Calculated properties

CeAgSn in P63mc / r²SCAN (remark: doubtful: it includes the strain energy of another functional's geometry) / formation energy per atom -0.56 eV per atom
Ni<sub>2</sub>Cu<sub>2</sub>Al in No. 139 / SevenNet-l3i5 (machine-learned potential) (remark: doubtful: it relaxed to a cell whose proportions differ from the given one's by over 8%) / G<sub>H</sub> 44.49 GPa / polycrystalline Young's modulus (Hill) 121.7 GPa / elastic stiffness coefficient c<sub>11</sub> 169.9 GPa / elastic stiffness coefficient c<sub>12</sub> 155.6 GPa / elastic stiffness coefficient c<sub>13</sub> 137.9 GPa / elastic stiffness coefficient c<sub>33</sub> 177.6 GPa
Cu2ScGaO4 in P-3m1 / r²SCAN / computed energy gap 1.40 eV
ZrSi3O8 in P-4m2, at 6 GPa / GGA-PBE / lattice constant a 5.390 angstrom / cell parameter along the c axis 7.967 angstrom / mass per unit volume 2.178 g/cm^3 / ⟨d<sub>NN</sub>⟩ 1.626 angstrom / mean bond length between the Zr site and its 4 nearest neighbours 1.909 angstrom